First-principles data

| formula | space group | method | remark | result |
|---|---|---|---|---|
| LuCoO<sub>2</sub> | R-3m | r2SCAN+U | - | magnetic moment 0.0 μB/atom |
| FePS<sub>3</sub> | C2/m | r2SCAN+rVV10 | - | in-plane electron effective mass 9.4 m₀; conduction-band density-of-states effective mass 19 m₀; CB effective density of states at 300 K 2.1e+21 cm⁻³; CB1–CB2 separation within the CBM spin channel 0.13 eV; hole effective mass 6.8 m₀; hole eff. mass (in-plane) 4.7 m₀ |
| NbAuAl<sub>2</sub> | P4/mmm | r²SCAN | - | calculated band-gap energy (incl. SOC) 0.00 eV |
| Cu<sub>3</sub>Fe<sub>4</sub>CmO<sub>12</sub> | Im-3 | HSE06 | - | calculated E<sub>g</sub> 2.1 eV |
| Y3PdZn2 | P-3m1 | r²SCAN | - | bulk modulus 75 GPa |
| TiPd<sub>5</sub>Ag<sub>2</sub> | I4/mmm | r²SCAN | - | elastic stiffness C11 217 GPa; elastic stiffness C12 126 GPa; elastic stiffness C13 138 GPa; elastic stiffness C33 201 GPa; elastic stiffness C44 81.1 GPa; elastic stiffness C66 76.9 GPa |
| SrBi<sub>2</sub>InO<sub>6</sub> | R3 | r²SCAN | - | electron occupation of the 5p subshell per indium atom 0.7; normalized first moment of the occupied In 5p projected density of states about E<sub>F</sub> -4.12 eV; electron occupation of the 2p subshell per oxygen atom 5.0; normalized first moment of the occupied O 2p projected density of states about E<sub>F</sub> -3.20 eV |
| ScCu<sub>5</sub>Au<sub>6</sub> | Cmmm | r²SCAN | - | density of states at the Fermi energy 0.38 per eV per atom |
| Ca<sub>2</sub>ScMn<sub>6</sub>Si<sub>6</sub> | I4/mmm | r²SCAN | - | NN Si–Si separation 2.31 angstrom; first-neighbor distance r(Mn–Si) 2.43 angstrom; first-neighbor distance r(Sc–Si) 3.07 angstrom; first-neighbor distance r(Ca–Si) 3.09 angstrom |
| BaSm<sub>2</sub>Se<sub>4</sub> | Pnma | r2SCAN+rVV10 | - | first-neighbor distance r(Sm–Se) 2.87 angstrom; first-neighbor distance r(Ba–Se) 3.33 angstrom |
| Cs<sub>2</sub>Pm<sub>2</sub>ZrSe<sub>6</sub> | C2/m | r2SCAN+rVV10 | 4f levels left out | E above hull 12 meV/atom; density ρ 4.94 g/cc |
| Ba<sub>3</sub>Cr<sub>2</sub>ZrO<sub>9</sub> | C2 | r2SCAN+U | - | elastic stiffness C11 312 GPa; elastic stiffness C12 81.5 GPa; elastic stiffness C13 80.8 GPa; elastic stiffness C22 278 GPa; elastic stiffness C23 72.0 GPa; elastic stiffness C33 308 GPa |